Computed values

[MACE-MPA-0 (machine-learned potential)] β-tritin tetranitride: lowest optical phonon at the zone centre (negative if imaginary) = -47.20 cm⁻¹
[DFT (PBEsol)] B3PAs2 [Imm2]: lowest optical phonon at the zone centre (negative if imaginary) = 180.1 cm⁻¹
[DFT (PBE)] hexagonal Ga₂AlN₃ [P6₃mc]: lowest optical phonon at the zone centre (negative if imaginary) = 79.25 cm⁻¹
[DFT (PBEsol)] cubic BaSrFeH₆ [F4̄3m], on the lattice of BaCaFeH6: lowest optical phonon at the zone centre (negative if imaginary) = 125.9 cm⁻¹
[DFT (PBE)] tetragonal Ca₄AsBiO [I4mm]: lowest optical phonon at the zone centre (negative if imaginary) = 71.40 cm⁻¹
[PET-OMAD-S (machine-learned potential)] Pb2SSe [P3m1]: lowest optical phonon at the zone centre (negative if imaginary) = 19.90 cm⁻¹
[PET-MAD-S 1.6 (machine-learned potential)] orthorhombic TiTaAl₆ [Cmmm]: lowest optical phonon at the zone centre (negative if imaginary) = 136.3 cm⁻¹
[DFT (PBE)] wurtzite gallium monoarsenide [P6₃mc], +1.5% biaxial strain in the (0001) plane: lowest optical phonon at the zone centre (negative if imaginary) = 53.02 cm⁻¹